Calculated properties

formula	functional	remark	result
L12 NbIr3(100)/cubic TiN(100) interface, coincidence cell 2	r²SCAN+rVV10	-	work of separation 2.91 J/m²; shortest distance across 2.17 Å; contact potential 2.16 eV
tetragonal Mn2Au(001)/rhombohedral NaScO2(10-14) interface	r²SCAN+rVV10	this method failed a lab check: work of separation	work of separation 1.61 J/m²
orthorhombic ZrPtGe(001)/hexagonal WC(10-10) interface	r²SCAN+rVV10	-	work of separation 3.54 J/m²; shortest distance across 2.01 Å; contact potential -0.957 eV
NbN(001) (rock salt type) with a Rh(111) overlayer	r²SCAN+rVV10	-	work of separation 3.61 J/m²; work of adhesion (at most twice the metal's surface energy) 3.61 J/m²; contact angle 69.3 degrees; spacing 2.15 Å
R-3c Fe2O3(10-11) on Fm-3m TmN(100)	r²SCAN+rVV10	-	work of separation 1.71 J/m²; shortest distance across 1.96 Å; interface dipole 1.36 eV
F-43m InSb(110) on P213 RuSi(110)	r²SCAN+rVV10	-	work of separation 1.99 J/m²; shortest distance across 2.72 Å; interface dipole -1.18 eV
bcc Cr(110)/bcc W(100) interface, coincidence cell 3	r²SCAN+rVV10	-	work of separation 4.96 J/m²; shortest distance across 2.49 Å; contact potential 0.367 eV
tetragonal PdHg(111)/kesterite Cu2ZnGeTe4(001) interface	r²SCAN+rVV10	this method failed a lab check: work of separation	work of separation 1.76 J/m²
orthorhombic LaOS(201)/tetragonal Cu2CdSiTe4(001) interface	r²SCAN+rVV10	-	work of separation 0.609 J/m²; shortest distance across 1.90 Å; interface dipole -0.592 eV
P-3m1 MgI2(0001) on Cmce KO(111)	r²SCAN+rVV10	-	work of separation 0.164 J/m²; shortest distance across 3.35 Å; interface dipole 0.582 eV
delafossite PtCoO2(0001)/fcc Au(111) interface, coincidence cell 3	r²SCAN+rVV10	-	work of separation 3.85 J/m²; shortest distance across 2.58 Å; contact potential 0.0632 eV
rhombohedral B(11-20)/trigonal SiO2(01-11) interface	r²SCAN+rVV10	-	work of separation 2.21 J/m²; shortest distance across 1.40 Å; interface dipole -0.275 eV